crystal	space group	functional	result
Co3Ni2Th	P6/mmm	r2SCAN+rVV10	volume per atom 13.8 A^3/atom
ClHg2	R-3m	r2SCAN+D3	magnetic moment per atom 0.00 μB/atom
As2Rb2W	Ibam	DFT-HSE06	calculated bandgap energy 0.61 eV
Cl2F2K2Zn	I4/mmm	DFT-r2SCAN	ρ_calc 3.05 g/cm³; energy above the lowest-energy combination of other phases 16 meV per atom
Pb2P2Se6	P21/c	r2SCAN+rVV10	magnetic moment per atom 0.00 μB/atom
LaO4Pd2	I41/a	DFT-r2SCAN	calculated bandgap energy 0.00 eV
Cs2PbSn	C2/c	DFT-HSE06	calculated Eg (direct) 1.41 eV
ordered SnSe0.5S0.5	P21/m	r2SCAN+rVV10	ρ_calc 5.58 g/cm³; energy above the lowest-energy combination of other phases 4 meV per atom; cohesion energy 3.67 eV/atom
FO4PSr2	I-42d	DFT-r2SCAN	volume per atom 14.7 A^3/atom
K2PtTe	Cmcm	r2SCAN+rVV10	ρ_calc 5.61 g/cm³; energy above the lowest-energy combination of other phases 170 meV per atom; cohesion energy 3.35 eV/atom
K4S2Se	R-3m	G₀W₀@r2SCAN, before the exciton	calculated G₀W₀ quasiparticle gap (excitonic effects neglected) 3.56 eV
C6Cs2N6ReSc	Fm-3m	DFT-r2SCAN	ρ_calc 3.48 g/cm³; energy above the lowest-energy combination of other phases -46 meV per atom; cohesion energy 5.99 eV/atom